## Hf2Si3Ge5 (I-4m2)
PET-MAD-S 1.6 (machine-learned potential) results
volume per atom: 24.2 Å^3/atom

## LiZnNbO4 (lithium zinc niobate) (P4122, No. 91), ε_[001] = +0.8%, uniaxial
PBEsol results
calculated electronic band gap: 2.89 eV

## Ba2LaCu2TlO7 (Pmm2, No. 25), ε_[001] = +1%, uniaxial
PBEsol results
volume per atom: 14.6 Å^3/atom

## CaF2-type nickel disilicide, shear strain of +0.75% between the [001] and [110] directions
LDA results
softest optical mode frequency at q = 0 (negative if unstable): 310.6 cm^-1